Simulation summary

1. LaYFe2CGe2(0 1 0) surface (Cm, #8), 4.0 Å thick film: PBEsol density of states within about 0.2 eV of the Fermi level 0.804 states/eV per atom
2. Ca2RuSi2(0 1 0) surface (C2/m, #12), 4.3 Å thick film: r2SCAN+rVV10 density of states within about 0.2 eV of the Fermi level 0.666 states/eV per atom
3. CrAl, slab cut parallel to the (110) plane, around 11 Å in thickness: WC (remark: doubtful) density of states within about 0.2 eV of the Fermi level 0.801 states/eV per atom, spin polarisation near the Fermi level 1.62 %, largest spin moment on one atom 2.236 μB
4. Zr2Co2Sn (Cmmm), (110) surface, 11.2 Å film: HSE06 density of states within about 0.2 eV of the Fermi level 0.545 states/eV per atom